{"compound": "Sc- and F-doped o-Hf0.5Zr0.5O2 (Pca2₁), Sc on 6.25% of cation sites and F on 3.12% of anion sites", "system": "stress-free, one quasi-random Hf15Zr15Sc2O62F2 cell, single domain, axis 1 the long one and 3 along the polarization as counted from fluorite", "method": "DFT-LDA", "remark": "not checked against measurements", "elastic constant C11 [GPa]": 409, "elastic constant C22 [GPa]": 398, "elastic constant C33 [GPa]": 386, "elastic constant C23 [GPa]": 136, "elastic constant C13 [GPa]": 129, "elastic constant C12 [GPa]": 165}